Calculated properties

Task: estimate the HSE12s result for tetragonal CsNaPdH2 in I4mm (-1.5% (001) biaxial strain).
Answer: theoretical band gap 0.74 eV

Q: What does r²SCAN give for tetragonal W3Si4 in I4/mmm (+3.38% shear deformation between [110] and [001])?
A: The lowest optical phonon at the zone centre (negative if imaginary) is 130.1 cm⁻¹.

Task: estimate the HSE06 result for Mg2LaInSi in I4mm.
Answer: density of states within about 0.2 eV of the Fermi level 0.465 states/eV per atom

Q: What does PET-OMAD-S (machine-learned potential) give for Ta3Sn in Pm-3n (-1.5% uniaxial strain along [111], other dimensions held)?
A: The energy relative to the unstrained cell is 2.981 meV/atom and the uniaxial stress, positive in tension is -3.640 GPa.

Q: What does r²SCAN give for orthorhombic Cs2PdS2 in Immm?
A: The volume is 29.4 Å³/atom.

Q: What does vdW-DF3-opt1 give for orthorhombic ordered RbAuSe0.5Te0.5 in Amm2?
A: The volume is 33.9 Å³/atom.

Q: What does SCAN give for 1T-PdSe2 in P-3m1 (ε = +2% along [0001], all other strain components zero)?
A: The density of states within about 0.2 eV of the Fermi level is 0.355 states/eV per atom and the mean Fermi velocity is 4.704 10⁵ m/s.

Q: What does CAM-B3LYP give for SrCaAu2P2 in Imm2?
A: The energy of mixing from SrAuP and CaAuP in the P63/mmc structure is 9.655 meV/atom.

Q: What does PBEsol+D3(BJ) give for tetragonal Ag2CuSbSe4 in I-42m?
A: The density of states within about 0.2 eV of the Fermi level is 0.268 states/eV per atom.

Q: What does GW (G₀W₀@r²SCAN) give for rhombohedral ordered MgS0.5Te0.5 in R-3m?
A: The theoretical smallest direct gap is 2.401 eV.

Task: estimate the PET-OMat-S (machine-learned potential) result for WCo3In2 in P4/mmm.
Answer: volume 14.6 Å³/atom

Q: What does optB88-vdW give for trigonal VMoSSe3 in P3m1?
A: The density of states within about 0.2 eV of the Fermi level is 0.220 states/eV per atom, the spin polarisation near the Fermi level is -32.60 % and the largest spin moment on one atom is 0.872 μB.

Task: estimate the LDA result for AgNi2VS4 in P-42m (+1.2% uniaxial strain along [110]).
Answer: density of states within about 0.2 eV of the Fermi level 0.789 states/eV per atom, spin polarisation near the Fermi level -51.80 % and largest spin moment on one atom 0.535 μB

Q: What does B1WC give for rhombohedral ordered Mg0.2Cd0.8S in R3m?
A: The theoretical smallest direct gap is 2.272 eV.

Q: What does HSE06 give for cubic PtGe2 in Fm-3m?
A: The density of states within about 0.2 eV of the Fermi level is 0.334 states/eV per atom, the mean Fermi velocity is 8.572 10⁵ m/s, the shear modulus (Hill average) is 16.99 GPa, the Young's modulus (Hill average) is 48.87 GPa, the elastic constant C11 is 157.9 GPa and the elastic constant C12 is 118.3 GPa.

Q: What does r²SCAN give for LiCdInSe3 in Cm (-1.2% biaxial strain in the (001) plane)?
A: The static dielectric constant is 9.0.

Task: estimate the HSE06 result for orthorhombic ordered Ba0.5Ca0.5BiO2I in Amm2.
Answer: volume 23.7 Å³/atom

Q: What does HSE03 give for hexagonal Zr4N2AsSb in P-6m2?
A: The density of states within about 0.2 eV of the Fermi level is 0.323 states/eV per atom.

Q: What does PBEsol give for tetragonal TiNb5Sb2 in P-4m2 (remark: without LO-TO splitting)?
A: The highest zone-center phonon is 231 cm-1.

Q: What does DD-RSH-CAM give for trigonal Ba2SrSb2 in P-3m1?
A: The theoretical smallest direct gap is 1.164 eV.

Q: What does r²SCAN give for In2Ga4PAs5 in Pmm2 (-2.4% uniaxial strain along [001])?
A: The lowest optical phonon at the zone centre (negative if imaginary) is 52.13 cm⁻¹.

Task: estimate the PBEsol result for tetragonal La4Al2O in I4/mmm.
Answer: elastic constant C33 70.96 GPa, elastic constant C44 2.69 GPa and Poisson's ratio (Hill average) 0.391

Task: estimate the PET-OMAD-S (machine-learned potential) result for tetragonal ordered Mg0.5Zn0.5Se in P-4m2 (2/2 SL).
Answer: volume 24.2 Å³/atom

Task: estimate the GAM result for tetragonal Pb3SnSeTe3 in P4/mmm (+1% (001) biaxial strain) (remark: without LO-TO splitting).
Answer: highest zone-center phonon 106 cm-1